First-principles data

- scission of surface-bound Rh(CH3)(CO)2 into surface-bound Rh(CO)2 and CH3 on Rh(111): r2SCAN+rVV10//rev-vdW-DF2 (remark: this method puts whole depositions too far uphill; the slab's lower magnetic state isn't used) energy change of the surface reaction, each species adsorbed on its own -0.19 eV
- Ge–Si bond cleavage in GeH2(SiH3)-SiH3 (a cluster model of SiGe) by HF in aqueous solution, microsolvated by 3 additional H2O, c(etchant) = 1 mol/L, direct path without an adduct: B3LYP-D4/C-PCM (remark: this method missed its lab check; ωB97M-V's barriers for Ge and SiGe are far above those from measured etch rates) free-energy increase ΔG at 25 °C between the two states identified by ωB97M-V as setting the barrier 180.8 kJ/mol
- dipolar dissociation (DD) channel e⁻ + Mo(NH2)3 → [NH2]⁻ + [Mo(NH2)2]⁺ + e⁻ (gas phase): ωB97M-V//ωB97X-D3(BJ) (remark: not checked against measurements) thermodynamic threshold energy at 0 K 9.77 eV
- slab model of the orthorhombic Pbcn ZrO2 (010) surface (free-standing, 5 cation layers), indices defined for lattice constants 5.0, 5.6, 5.2 Å, nothing adsorbed: r2SCAN+rVV10 (remark: not checked against measurements; the Pbcn crystal isn't quite a minimum; it may have no barrier to the lower form; only metastable) average M–O_2c bond length at the higher-vacuum-level surface 2.01 Å, average Bader charge of O bonded to 2 cations at the surface with the higher vacuum level -1.27 e, average M–O_3c bond length at the higher-vacuum-level surface 2.05 Å, average Bader charge of O bonded to 3 cations at the surface with the higher vacuum level -1.29 e